First-principles data

The (010) surface of Tm2Mo3Si4 (P2_1/c, monoclinic) (top layer TmMo, then Si) was studied in r²SCAN, where its half the trace of the surface stress tensor (tensile positive) equals 2.0 N/m.

The (10-11) surface of La2Ni2SbAs (P-6m2, hexagonal) (top layer a half-occupied layer of La, then Ni) was studied in r²SCAN, where its mean specific surface energy equals 1.12 J/m² and its mean direction-averaged surface stress (tensile positive) equals 0.5 N/m.

Within r²SCAN, the (10-10) surface of 10H-zinc sulphide (P6_3mc, hexagonal) (top layer Zn3S3, then Zn4S4, from the bulk band edges) is found to have an electron affinity χ of 3.79 eV. Experiment gives ZnS (zincblende, F-43m) an electron affinity of 3.9 eV.

Se on F's site in BaCuSeF (P4/nmm) was studied in HSE06, where its (−1/0) defect level above the top of the valence band equals 0.10 eV and its (−1/0) defect level below the bottom of the conduction band equals 2.45 eV.

Within r²SCAN, the (100) surface of Na2CuV2O4F6·2H2O (P21/c) (ending in F over Na) is found to have a sphere-integrated magnetic moment of the topmost copper atoms of 0.71 Bohr magnetons.

Within r²SCAN, the (100) surface of Ti8N5 (P-4m2, tetragonal) (top layer Ti4N2, then Ti4N3 and, on the other side, top layer Ti4N3, then Ti4N2) is found to have a mean specific surface energy of 1.80 J/m² and a mean direction-averaged surface stress (tensile positive) of 3.9 N/m.

A H interstitial in InAl2As3 (Cc, monoclinic) (defect formation energy minimized over growth conditions) was studied in r2SCAN+rVV10 with HSE06 band edges, where its defect formation energy ΔH_D,q (q = +1, E_F = E_V) equals 1.10 eV, its defect formation energy ΔH_D,q (q = 0, E_F = E_V) equals 2.73 eV and its defect formation energy ΔH_D,q (q = -1, E_F = E_V) equals 2.95 eV.

Substitutional In on the Cd site in Ag2CdGeTe2Se2 (C2, monoclinic) (defect formation energy minimized over growth conditions) was studied in r2SCAN+rVV10 with HSE06 band edges, where its defect formation energy with E_F halfway between the VBM and CBM equals 0.30 eV.

Within r²SCAN, the (0001) surface of LaZnGa (P6_3/mmc, hexagonal) (top layer ZnGa, then La) is found to have a WF of 4.37 eV.

Within r²SCAN, the (110) surface of TbMgSn (I4/mmm, tetragonal) (top layer a half-occupied layer of Mg, then TbSn) is found to have a shift of the outer Mg atoms toward the vacuum, relative to the slab midplane of -0.18 Å.

Within r²SCAN, the (210) surface of SrAl4O7 (Pmn21) (ending in O over Al) is found to have a specific surface energy of 1.05 J/m².

Interstitial Pd in BaPdS2 (Cmcm) was studied in r2SCAN+rVV10 with HSE06 band edges (remark: further charges may be stable), where its (0/+2) defect level above the top of the valence band equals 0.34 eV and its (0/+2) defect level below the bottom of the conduction band equals 0.85 eV.